Simulation summary

B4 zinc oxide, Na-Na pair (Na_{Zn}–Na_{Zn}), charge -1, spin 1/2, about Cs symmetry, nucleus: Zn with 4 O at 1.96 to 1.98 Å, 4.81 Å from the atom with the most spin, mean of 2 alike; PBEsol on HSE06 geometries (remark: another electronic state than HSE06's; the isotropic part lacks core polarization); isotropic ⁶⁷Zn hyperfine coupling a -2.59 MHz; axial ⁶⁷Zn hyperfine coupling b (A∥ = a + 2b) 0.38 MHz